At the HSE06 on r2SCAN geometries level, an O atom (bonded to 1 In and 2 Ga at 1.82 to 2.26 Å) in amorphous InGaZnO4 of low density (5.24 g/cm³) (defect-free, quenched sample 6) (remark: such values missed their lab check; a learned potential made the glass) shows an electric quadrupole coupling constant C_Q of the O-17 nucleus of 5.87 MHz.

At the DFT-r2SCAN level, an O atom (of a hydroxyl; neighbours Zn at 2.09 Å (which has 5 O), In at 2.13 Å (6 O); H at 0.978 Å; 0.98 Å from the defect) at interstitial H (charge -1; as a hydroxyl; nearest metals In at 2.5 Å, In at 2.6 Å, Zn at 2.6 Å, Zn at 2.7 Å and In at 2.9 Å) in a-In–Ga–Zn–O with cation ratio In:Ga:Zn = 5:1:6 (remark: such values missed their lab check; a learned potential made the glass; it may ionize in a larger cell; metals trap two of the electrons, and in HSE06 such forms are almost never as stable as charge +1; includes a lasting rearrangement of the glass) shows an electric quadrupole coupling constant C_Q of the O-17 nucleus of 6.07 MHz and a η (EFG) of 0.58.

At the HSE06 on r2SCAN geometries level, an O atom (bonded to 2 In and 2 Zn; 3.45 Å from the defect) at interstitial H (charge -1; as a hydroxyl; nearest metals Zn at 2.2 Å, In at 2.4 Å, Zn at 2.5 Å, In at 2.6 Å and Zn at 2.6 Å) in amorphous In-Zn oxide (In:Zn = 1:3) (remark: such values missed their lab check; a learned potential made the glass; it may ionize in a larger cell; metals trap two of the electrons, and in HSE06 such forms are almost never as stable as charge +1; includes a lasting rearrangement of the glass; the sign means little, as η is near 1) shows an electric quadrupole coupling constant C_Q of the O-17 nucleus of -3.14 MHz.

At the DFT-r2SCAN level, an O atom (bonded to 2 In, 1 Ga and 1 Zn at 2.02 to 2.31 Å) in a-In–Ga–Zn–O with cation ratio In:Ga:Zn = 1:3:2 (defect-free, quenched sample 1) (remark: such values missed their lab check; a learned potential made the glass) shows an electric quadrupole coupling constant C_Q of the O-17 nucleus of 3.16 MHz and a η (EFG) of 0.84.